First-principles data

amorphous InGaZnO4 of low density (4.75 g/cm³), Ga atom (bonded to 4 O; 3.85 Å from the defect) at an O vacancy holding one H (charge +1; as H on metal; the missing O was bonded to 2 In and 1 Ga; nearest metals Ga at 1.8 Å, In at 2.3 Å, In at 2.4 Å, Ga at 3.3 Å and Zn at 3.4 Å) by HSE06 on r2SCAN geometries (remark: such values missed their lab check; a learned potential made the glass) -> ⁷¹Ga quadrupolar coupling constant C_Q 25.0 MHz